formula & space group & method & remark & highest zone-center phonon [cm-1] \\
\hline
HgZnSeTe & No. 156 & SevenNet-l3i5 (machine-learned potential) & without LO-TO splitting & 180 \\
RuNiGe$_{2}$ & No. 11 & PET-OMat-S (machine-learned potential) & without LO-TO splitting & 264 \\
GdAgS$_{2}$ & No. 160 & MACE-MPA-0 (machine-learned potential) & without LO-TO splitting & 276 \\
WMoSe$_{2}$Te$_{2}$ & No. 31 & PET-MAD-S 1.6+D3(BJ) (machine-learned potential) & without LO-TO splitting & 290 \\
Hf$_{3}$S$_{5}$Se & No. 8 & SevenNet-0+D3(BJ) (machine-learned potential) & without LO-TO splitting & 333 \\
In$_{2}$TeSe & No. 123 & r2SCAN & without LO-TO splitting & 135 \\
BaSrZr$_{2}$O$_{6}$ & No. 121 & rigid-ion Morse (force field) & without LO-TO splitting & 943 \\
CoPtSi$_{4}$ & No. 166 & SevenNet-l3i5 (machine-learned potential) & without LO-TO splitting & 380 \\